AgCu₂Sn (Amm2), ε_biax = +1.5% in the (100) plane, all other strains zero by optB88-vdW → density of states within about 0.2 eV of the Fermi energy 0.282 states/eV per atom, E_strain 4.443 meV per atom, average in-plane stress (σxx + σyy)/2 (tensile > 0) 2.702 GPa
LaScB₂O₆ (R3̄), uniaxial strain ∥ [112̄0]: +0.75% by r2SCAN (remark: doubtful) → electron effective mass m* 3.60 m_0
Cs₂RbCoF₆ (P1̄) by PBE+U → a-axis lattice constant 6.553 Å, length of lattice vector b 6.594 Å, c lattice constant 6.594 Å
2H-AuAlO₂ by optB88-vdW → min. optical phonon freq. at Γ (imag. as negative) 54.38 1/cm